Calculations on NbNaO3(11-20) [R3c] (5.5-Å-thick slab) with PBEsol yield an ionization potential of 5.82 eV. Calculations on an atomically thin sheet of SnBaF4 [P4/nmm] (thickness 1 layer) with rev-vdW-DF2 yield an ionization potential of 5.77 eV. With r²SCAN+D3(BJ), we obtain for I incorporated on the Se sublattice (site 1 of 3) in PtHfSe3Te [Pm] (16.7% I-doped) a density of states within about 0.4 eV of the Fermi level of 0.400 states/eV per atom. With PBE, we obtain for Cu3Pt [Pmmm] a density of states within about 0.2 eV of the Fermi level of 0.364 states/eV per atom and a mean Fermi velocity of 6.835 10⁵ m/s. Calculations on a neutral Ta monovacancy in Ta2Si [I4/mcm] (supercell of 24 atoms, under tantalum-rich conditions) with PET-MAD-S 1.6 (machine-learned potential) yield a formation energy of 3.04 eV. Calculations on vanadium incorporated on the Hg sublattice (next to 4 Te) in Hg3STe2 [P3m1] (sublattice concentration 1/12) with PET-OMat-S (machine-learned potential) yield a substitution energy of 0.43 eV. Calculations on In2AuNi3(100) [I4mm] (7.8-Å-thick slab) with PBEsol yield a work function of 4.53 eV. With PBEsol, we obtain for Bi3SbSe3Te3 [Cm] a volume of 30.3 Å³/atom.